First-principles data

We ran HSE06 on a V$_\text{C}$-Mg$_\text{Si}$ pair in 4H-SiC (P6$_{3}$mc) (4H polytype, charge -1, spin 1/2, on the hexagonal site of C and the quasi-cubic site of Si, about Cs symmetry, nucleus: Si with 3 C at 1.87 to 1.91 Å, 3.2 Å from the atom with the most spin, mean of 2 alike) (remark: the isotropic part lacks core polarization) and found that its ²⁹Si isotropic hf coupling (A$_{xx}$ + A$_{yy}$ + A$_{zz}$)/3 is -64.5 MHz and its ²⁹Si anisotropic HFCC A$_{aniso}$ (A∥ = A$_{iso}$ + 2A_aniso) is -9.54 MHz.
We ran LC-ωPBE-D3(BJ)/SMD//B3LYP-D4 on the reaction Si(OCH$_{2}$CH$_{3}$)$_{3}$-OCH$_{2}$CH$_{3}$ + H2O (Si–O cleavage, aq) (model with 3 extra explicit waters, reacting associatively in pure water) (remark: this method missed its lab check) and found that its Gibbs energy change ΔG for forming the prereaction complex from the separated reactants at 25 °C is 16.5 kJ/mol, its G(TS1) − ΣG(isolated reactants) at 25 °C (Si–O bond formation and 3 H transfers) is 100.9 kJ/mol, its ΔG(INT1, adduct) at 25 °C relative to separated reactants is 57.8 kJ/mol, its relative Gibbs energy of the adduct INT2 (25 °C, separated reactants as zero) is 103.1 kJ/mol and its relative Gibbs energy of the post-reaction complex (25 °C, separated reactants as zero) is 6.0 kJ/mol.
We ran RPBE ΔSCF on r2SCAN+rVV10 geometries on a Xe atom (no bond to the surface) of reacted XeF2 (split into Xe (with no bond to the surface) and 2 × F (on Ti)) on O-terminated TiN(111) (1 ML of O on the sites of the next N layer, with H on one third of the O atoms) (1.08 nm⁻² coverage) (remark: not checked against measurements; an idealized termination; other products may be lower; the hole is probably overscreened in this small cell) and found that its Xe 3d5/2 BE shift from Xe with 2 bonded F neighbors in XeF$_{2}$ vapor (WF of the adsorbate-free surface added) is -4.63 eV.
When the gas-phase dissociation HfF(NMe2)3⁻ → Hf(NMe2)3⁻ + F is calculated with ωB97M-V//ωB97X-D3(BJ) (remark: not checked against measurements; the ion is at best metastable), the energy of dissociation at 0 K is 6.44 eV.
When an isolated Co atom adsorbed on the bare Ta termination of θ-TaN(0001) is calculated with transition-state theory on r2SCAN+rVV10 with rev-vdW-DF2's prefactor (remark: this method missed its lab check on barriers; the program warned about an electronic state; functionals disagree on its spin; the slab's magnetism may be an artefact), the rate constant k$_{hop}$(25 °C) per path, easiest direction is 1.8e+09 s⁻¹, the rate constant k$_{hop}$(100 °C) per path, easiest direction is 8.5e+09 s⁻¹, the rate constant k$_{hop}$(250 °C) per path, easiest direction is 4.9e+10 s⁻¹ and the rate constant k$_{hop}$(400 °C) per path, easiest direction is 1.3e+11 s⁻¹.
We ran rev-vdW-DF2 on Rh(EtCp)(chd) adsorbed on Rh(111) precovered with 10.2 H per nm² (1.57 nm² cell, chd: 1,3-cyclohexadiene) (remark: this method missed its lab check on clean surfaces) and found that its adsorption energy, with more negative values meaning stronger binding is -1.28 eV and its coverage-induced change in adsorption energy from the clean surface (positive if weaker) is 0.22 eV.
When the reaction Al-N + H2 → Al-H + H-N of one molecule with one Al-N bond in non-crystalline AlN (one representative scissile bond (1.97 Å), attacked Al centre bound to 4 N, leaving-group N bound to 4 Al at 89°, 107° and 112° to the scissile bond) is calculated with rev-vdW-DF2 on r2SCAN+rVV10 geometries (remark: barely checked against measurements; a learned potential made the glass; other bonds change too; probably about 0.2 eV too low, to judge by coupled cluster on molecules; the search is unsure in glasses with a metal; leaves out any barrier to the bond's final parting), the transition state energy E$_{TS}$ (referenced to the free gas and pristine glass) is 2.55 eV and the E$_{a}$ (from the molecule's lowest state next to the bond) is 1.27 eV.
We ran r²SCAN on an O atom (bonded to 2 In and 1 Zn; 3.20 Å from the defect) at an O vacancy holding one H (charge -1; as H on metal; the missing O was bonded to 2 In and 1 Ga; nearest metals Ga at 1.9 Å, In at 2.0 Å, In at 3.1 Å, Zn at 3.1 Å and In at 3.8 Å) in low-density a-InGaZnO$_{4}$ (ρ = 4.75 g/cm³) (remark: such values missed their lab check; a learned potential made the glass; it may ionize in a larger cell; metals trap two of the electrons, and in HSE06 such forms are almost never as stable as charge +1; the sign means little, as η is near 1) and found that its ¹⁷O C_Q is 3.61 MHz and its quadrupole asymmetry parameter η is 0.90.
We ran harmonic transition-state theory on r2SCAN+rVV10//rev-vdW-DF2 on the CH$_{2}$CH(CH$_{2}$)O* + O* → CH$_{2}$CH(CH)O* + OH* step on the (111) surface of Mo (remark: the same calculation in rev-vdW-DF2 missed its lab check on barriers) and found that its common logarithm of the rate constant of the forward reaction in s⁻¹ per site, at 200 °C and unit coverages is -0.4, its common logarithm of the rate constant of the forward reaction in s⁻¹ per site, at 300 °C and unit coverages is 2.0, its common logarithm of the rate constant of the forward reaction in s⁻¹ per site, at 400 °C and unit coverages is 3.6 and its log10(k$_{rev}$/s⁻¹) at 300 °C, per site at unit coverages is 4.0.
When an In atom (bonded to 6 O; 3.48 Å from the defect) at interstitial H (charge -1; as H on metal; nearest metals Zn at 1.8 Å, In at 1.9 Å, Zn at 3.0 Å, Zn at 3.1 Å and In at 3.2 Å) in amorphous phase of In-Ga-Zn-O with 4:2:3 cation stoichiometry is calculated with HSE06 on r2SCAN geometries (remark: such values missed their lab check, which had only other elements; a learned potential made the glass; usually not the lowest form at this charge), the ¹¹⁵In C_Q is 179 MHz.
We ran rev-vdW-DF2//r2SCAN+rVV10 on MoF6 adsorbed on bare TiC(100) (1.21 nm² cell) (remark: not checked against measurements) and found that its molecular adsorption energy (negative if bound) is -2.42 eV.
When the gas-phase dissociation GeMeEt → GeEt + CH3 is calculated with r2SCAN-D4//ωB97X-D3(BJ) (remark: not checked against measurements), the dissociation energy at 0 K is 2.53 eV.